We ran PBEsol on the band of the rock of CH3 bonded to Si (mixed with the antisymmetric Si-C stretch of CH3 bonded to Si; the 2nd highest in wavenumber of 3 such; 2 modes per cell) at the reacting site after the step SiHMe3 → SiMe3* + H* on bare Ir(111) (1.0 nm² cell) (remark: not checked against measurements; the product may have lower forms) and found that its IR intensity per cell from the dynamic dipole normal to the surface is 0.0 km/mol.